DFT results

1. KLaTi2O6 (P4/mmm, tetragonal): PBE (remark: doubtful) ΔH_f -3.04 eV/atom
2. SnMoS4 (P21/m, monoclinic), -1.5% biaxial strain in the (001) plane, other dimensions held: RPBE density of states N(E) averaged over approximately E_F ± 0.4 eV 0.233 states/eV per atom
3. BeLa3PS4 (P-43m, cubic), +1% biaxial strain in the (001) plane: PBEsol ρ_calc 4.296 g/cm³, average nearest-neighbour interatomic distance 2.451 Å, d_min(S–first shell) 2.091 Å, largest S–ligand distance in the first coordination shell 2.091 Å, out-of-plane strain normal to (001) -1.104 %
4. Sn4S2SeTe (Pm), -1.5% biaxial strain in the (001) plane: rev-vdW-DF2 mean atomic volume 27.0 A^3/atom
5. In2GaP3 (P3m1): B3PW91 calculated minimum vertical band gap 1.674 eV
6. ordered InTe0.25Se0.625S0.125, sheet, +3% uniaxial strain in its plane, at right angles to a shortest lattice vector, other dimensions held: HSE06@PBE valence band maximum below the vacuum level 6.21 eV
7. MnVAsSb (P3m1), at 6 GPa: PBE density of states N(E) averaged over approximately E_F ± 0.2 eV 0.838 states/eV per atom, average v_F 2.310 10⁵ m/s, DOS spin polarization near E_F -20.09 %, highest spin moment of any atom 2.501 μ_B
8. ScNbP2 (Pmc21, orthorhombic): PBEsol mean atomic volume 15.5 A^3/atom
9. Sb3B5N8 (P3m1, trigonal), on the lattice of Al3B5N8: r2SCAN+D3(BJ)-ATM+SOC density of states N(E) averaged over approximately E_F ± 0.4 eV 0.090 states/eV per atom
10. AsNbO4 (Cmmm, orthorhombic): PBE (remark: doubtful: the gap is so narrow that the bands may be inverted) reciprocal of the direction-averaged inverse hole effective mass 1.316 mₑ
11. PbTi2SnO6 (P4/mmm), at 6 GPa: PBE mean atomic volume 12.1 A^3/atom
12. zinc-blende BP (F-43m), -4.5% uniaxial strain along [111]: PET-OMat-S (machine-learned potential) strain energy E_s 29.76 meV per atom, tension-positive uniaxial stress -18.35 GPa